| Compound | Case | Method | Remark | Zr 3d5/2 binding energy (referenced to the vacuum level of the adsorbate-free surface, calibrated to one measured line) [eV] |
|---|---|---|---|---|
| bare monoclinic ZrO2(-111) | surface Zr atom (bonded to 6 O, and to N of the adsorbate; 0.8 Å below the adsorbate-free surface's top heavy atom; one of 2 alike) beside intact adsorbed Zr(NEtMe)4, coverage 0.75 per nm² | PBEsol ΔSCF on r2SCAN+rVV10 geometries | its lab check passed, but had no case like this; its calibration, in a metal, may not carry over; less sure for a transition metal in a compound | 186.13 |
| dried a-SiO₂ with strained, exposed Si atoms and 1.4 free OH groups per nm² | Zr atom (bonded to 4 N, and to O of the surface) of intact adsorbed Zr(NEtMe)4, surface coverage 0.69 nm⁻² | HSE06 ΔSCF on r2SCAN+rVV10 geometries | its lab check passed, but had no case like this; one small patch, and a learned potential made the glass; the surface is metastable, as it has a lower form; its calibration, in a metal, may not carry over; at best metastable, as a reacted form is lower; less sure for a transition metal in a compound | 186.18 |